{"compound": "Y₂CoIr₄Si₃", "space_group": "No. 115", "method": "r2SCAN meta-GGA", "rigidity modulus [GPa]": 71.5, "Young's modulus of elasticity [GPa]": 191, "ν": 0.33, "mass density [g/cm3]": 10.9, "incompressibility K [GPa]": 191, "universal anisotropy index A^U": 0.09}
{"compound": "La₆CuTe₂", "space_group": "No. 189", "method": "r2SCAN+rVV10", "μ_0M [T]": 0.022, "DOS spin polarization at E_F [%]": -14}